{"compound": "wurtzite GaN", "space_group": "P63mc", "system": "Pt on Ga's site, charge 0, spin 3/2, about C3v symmetry, nucleus: Ga with 4 N at 1.93 to 1.95 Å, 3.2 Å from the atom with the most spin, mean of 3 alike", "method": "HSE", "remark": "the isotropic part lacks core polarization", "principal value of A(⁶⁹Ga) closest to zero [MHz]": 0.18, "intermediate-magnitude principal value of the ⁶⁹Ga hyperfine tensor [MHz]": -1.75, "largest-magnitude principal value of the ⁶⁹Ga hyperfine tensor [MHz]": -3.18}
{"compound": "zinc-blende GaP", "space_group": "F-43m", "system": "vacancy of Ga, charge 0, spin 3/2, about Td symmetry, nucleus: Ga with 4 P at 2.36 to 2.38 Å, 2.36 Å from the atom with the most spin, mean of 12 alike", "method": "HSE", "remark": "the isotropic part lacks core polarization", "principal value of A(⁶⁹Ga) closest to zero [MHz]": -7.38, "intermediate-magnitude principal value of the ⁶⁹Ga hyperfine tensor [MHz]": -12.0, "largest-magnitude principal value of the ⁶⁹Ga hyperfine tensor [MHz]": -12.8}
{"compound": "diamond cubic silicon", "space_group": "Fd3̄m", "system": "Zn(Si)–Ga(Si) center, charge 0, spin 1/2, about Cs symmetry, nucleus: Ga with 3 Si at 2.36 to 2.38 Å, part of the defect, 4.12 Å from the atom with the most spin", "method": "HSE", "remark": "probably depends on the cell's size; the isotropic part lacks core polarization", "principal value of A(⁶⁹Ga) closest to zero [MHz]": -3.98, "intermediate-magnitude principal value of the ⁶⁹Ga hyperfine tensor [MHz]": -20.6, "largest-magnitude principal value of the ⁶⁹Ga hyperfine tensor [MHz]": -26.8}
{"compound": "zinc-blende GaAs", "space_group": "F-43m", "system": "vacancy of Ga, charge 0, spin 3/2, about C3v symmetry, nucleus: Ga with 4 As at 2.45 to 2.47 Å, 4.63 Å from the atom with the most spin, mean of 6 alike", "method": "HSE", "remark": "the isotropic part lacks core polarization", "principal value of A(⁶⁹Ga) closest to zero [MHz]": -5.05, "intermediate-magnitude principal value of the ⁶⁹Ga hyperfine tensor [MHz]": -12.5, "largest-magnitude principal value of the ⁶⁹Ga hyperfine tensor [MHz]": -13.5}
{"compound": "IGZO", "space_group": "P2/m", "system": "Oᵢ–Ga(Zn) center, Ga and Zn ordered in rows, charge 0, spin 1/2, about C1 symmetry, nucleus: Ga with 5 O at 1.88 to 1.92 Å, part of the defect, 1.88 Å from the atom with the most spin", "method": "HSE", "remark": "this charge is never the stable one; the isotropic part lacks core polarization", "principal value of A(⁶⁹Ga) closest to zero [MHz]": -101, "intermediate-magnitude principal value of the ⁶⁹Ga hyperfine tensor [MHz]": -106, "largest-magnitude principal value of the ⁶⁹Ga hyperfine tensor [MHz]": -110}
{"compound": "beta-gallium oxide", "system": "Hᵢ–v(Ga) center, charge -1, spin 1/2, on the Ga site with 4 O at a mean 1.84 Å, about Cs symmetry, nucleus: Ga with 4 O at 1.83 to 1.87 Å, 3.24 Å from the atom with the most spin, mean of 2 alike", "method": "HSE", "remark": "the isotropic part lacks core polarization", "principal value of A(⁶⁹Ga) closest to zero [MHz]": -2.24, "intermediate-magnitude principal value of the ⁶⁹Ga hyperfine tensor [MHz]": -3.37, "largest-magnitude principal value of the ⁶⁹Ga hyperfine tensor [MHz]": -3.61}
{"compound": "alpha-quartz silica", "system": "N(O)–Ga(Si) center, charge -1, spin 1/2, about C1 symmetry, nucleus: Ga with 3 O at 1.81 Å and 1 N at 1.87 Å, part of the defect, 1.87 Å from the atom with the most spin", "method": "HSE", "remark": "the isotropic part lacks core polarization", "principal value of A(⁶⁹Ga) closest to zero [MHz]": -119, "intermediate-magnitude principal value of the ⁶⁹Ga hyperfine tensor [MHz]": -130, "largest-magnitude principal value of the ⁶⁹Ga hyperfine tensor [MHz]": -132}